Calculations on rocksalt TiN(1 1 0) (Fm-3m, No. 225) (d_slab = 10.4 Å) with PBEsol yield a surface energy of 2.99 J/m². With PET-MAD-S 1.6 (machine-learned potential), we obtain for the (001) surface of pyrite-type SiP2 (Pa-3) (11.4 Å film) a surface energy of 0.58 J/m². With PET-MAD-S 1.6 (machine-learned potential), we obtain for the (11-20) surface of InAlPAs (P3m1) (6.2 Å film) a surface energy of 0.70 J/m². Calculations on Hg2SeTe(11-20) (P3m1, No. 156) (d_slab = 11.2 Å) with PBE (remark: doubtful: it includes the strain energy of another functional's geometry) yield a surface energy of 0.07 J/m². Calculations on the (100) surface of RuNiSi4 (C2/m) (6.3 Å film) with MACE-MPA-0 (machine-learned potential) yield a surface energy of 1.23 J/m². Calculations on WP2(0 1 0) (Cmc21, No. 36) (d_slab = 11.1 Å) with BLYP yield a surface energy of 0.96 J/m². With PET-OMAD-S (machine-learned potential), we obtain for the (11-20) surface of CsCd4P3 (R-3m) (6.5 Å film) a surface energy of 0.49 J/m². With PBE, we obtain for the (100) surface of ScNi2Si2 (I4/mmm) (5.7 Å film) a surface energy of 1.89 J/m². With PBE, we obtain for Sc2AlN3(0 0 1) (I4/mmm, No. 139) (d_slab = 19.6 Å) a surface energy of 0.89 J/m². Calculations on Ta2AsP(0 1 0) (Imm2, No. 44) (d_slab = 6.8 Å) with PBE yield a surface energy of 2.41 J/m². Calculations on In2Au4Rb(1 0 1) (I4/mcm, No. 140) (d_slab = 6.0 Å) with PET-OMat-S (machine-learned potential) yield a surface energy of 0.40 J/m². With r²SCAN+D3(BJ), we obtain for the (11-20) surface of Sr2N (R-3m) (3.8 Å film) a surface energy of 0.55 J/m². Calculations on the (010) surface of TaNb2C3 (Immm) (8.9 Å film) with PBEsol yield a surface energy of 1.76 J/m². With PBE, we obtain for Sn2ZnO5(0 0 1) (Cmcm, No. 63) (d_slab = 15.6 Å) a surface energy of 1.49 J/m². Calculations on CaN2(1 0 0) (I4/mmm, No. 139) (d_slab = 10.6 Å) with MACE-MPA-0 (machine-learned potential) yield a surface energy of 0.43 J/m². With PET-OMat-S (machine-learned potential), we obtain for the (110) surface of zinc-blende ZnSe (F-43m) (16.2 Å film) a surface energy of 0.31 J/m². Experiment gives it a surface energy of 0.6 J/m² ((110) face, fracture energy, fracture experiments). Calculations on SnPb4S2Te3(11-20) (R-3m, No. 166) (d_slab = 6.6 Å) with MACE-MPA-0 (machine-learned potential) yield a surface energy of 0.35 J/m². With PBEsol, we obtain for the (0001) surface of ilmenite-type MgGeO3 (R-3) (9.2 Å film) a surface energy of 1.03 J/m². Calculations on rutile-type RhO2(0 0 1) (d_slab = 4.7 Å) with SevenNet-l3i5 (machine-learned potential) yield a surface energy of 1.57 J/m². Calculations on B1 ScN(0 0 1) (d_slab = 9.0 Å) with optB88-vdW (remark: doubtful: it includes the strain energy of another functional's geometry) yield a surface energy of 1.51 J/m². With r²SCAN+rVV10, we obtain for FeB-type HfSi(1 0 0) (d_slab = 6.8 Å) (remark: doubtful: it includes the strain energy of another functional's geometry) a surface energy of 2.80 J/m². Calculations on TiHfSi4(0 1 0) (Amm2, No. 38) (d_slab = 5.4 Å) with PBE yield a surface energy of 2.01 J/m². With PET-OMAD-S (machine-learned potential), we obtain for Cs2ClBr(10-10) (R-3m, No. 166) (d_slab = 7.4 Å) a surface energy of 0.18 J/m². Calculations on MnP-type CrP(0 0 1) (d_slab = 11.9 Å) with SevenNet-l3i5 (machine-learned potential) yield a surface energy of 1.92 J/m². Calculations on the (100) surface of SrCuNiAs2 (I-4m2) (6.2 Å film) with PBE (remark: doubtful: it includes the strain energy of another functional's geometry) yield a surface energy of 0.86 J/m². With PBE, we obtain for Mo2Ti(0 0 1) (Fmmm, No. 69) (d_slab = 6.6 Å) (remark: doubtful: it includes the strain energy of another functional's geometry) a surface energy of 2.63 J/m². With PBE, we obtain for Ga2AsSb(0 1 0) (Pmc21, No. 26) (d_slab = 14.6 Å) a surface energy of 0.39 J/m². With PBE, we obtain for bcc Tl(1 1 1) (d_slab = 12.6 Å) (remark: doubtful) a surface energy of 0.24 J/m². When Tl (phase not stated) is measured, the mean surface energy is 0.56 J/m² (553 K). With PET-MAD-S 1.6 (machine-learned potential), we obtain for Mo2W(0 0 1) (Fmmm, No. 69) (d_slab = 20.0 Å) a surface energy of 2.97 J/m². Calculations on monoclinic CoGe(0 1 0) (d_slab = 9.3 Å) with r2SCAN yield a surface energy of 1.75 J/m². With PBEsol, we obtain for SnHf(11-20) (R-3m, No. 166) (d_slab = 6.4 Å) a surface energy of 1.36 J/m². Calculations on hcp Ag(0001) (P63/mmc, No. 194) (d_slab = 9.4 Å) with PET-MAD-S 1.6 (machine-learned potential) yield a surface energy of 0.90 J/m². As measured, Ag (Fm-3m) has a mean surface energy of 1.1 J/m² (at the melting point).